First-principles data

formula & symmetry & case & theory & remark & result \\
\hline
rutile germanium(IV) oxide & - & nitrogen incorporated on the oxygen sublattice ($\mathrm{N_{O}}$), charge -1, C2v symmetry, atom: the defect's N, with 3 Ge as neighbours & DFT-r2SCAN & - & on-site force constant along the stiffest axis (all other atoms fixed) 46.0 eV/Å²; on-site IFC (intermediate axis, other atoms fixed) 32.2 eV/Å²; lowest eigenvalue of the single-atom Hessian (all other atoms frozen) 7.32 eV/Å² \\
amorphous Ga-Zn oxide (Ga:Zn = 2:1) & - & O atom (neighbours Ga at 1.86 Å (which has 4 O), Zn at 2.00 Å (4 O), Zn at 2.01 Å (4 O), Zn at 2.15 Å (4 O)), defect-free, quenched sample 8, rearranged to a lower form, 1 eV broadening, energy scale calibrated to ZnO's measured peak & r²SCAN with half a core hole & not checked against measurements; a learned potential made the glass & X-ray absorption cross section at the single peak of the oxygen K edge 1.82 Mb \\
hafnium zirconate & Pc & yttrium-tantalum pair ($\mathrm{Y_{Hf}}$–$\mathrm{Ta_{Hf}}$), polar orthorhombic phase, Hf and Zr in alternate (001) planes, charge +1, spin 1/2, about C1 symmetry, nucleus: Hf with 7 O at 2.03 to 2.22 Å, 2.21 Å from the atom with the most spin & r²SCAN on HSE06 geometries & a lower, rearranged state exists; the isotropic part lacks core polarization & isotropic hyperfine coupling constant of ¹⁷⁷Hf -20.6 MHz; ¹⁷⁷Hf anisotropic hyperfine parameter b (A∥ = a + 2b) -0.60 MHz \\
β-trisilicon tetranitride & - & interstitial rhodium ($\mathrm{Rh_{i}}$), charge 0, spin 1/2, about C1 symmetry, nucleus: N with 3 Si at 1.74 to 1.76 Å and 1 Rh at 2.43 Å, 2.43 Å from the atom with the most spin & DFT-HSE06 & - & local p-channel spin population (PAW-sphere projection) 0.009 electrons \\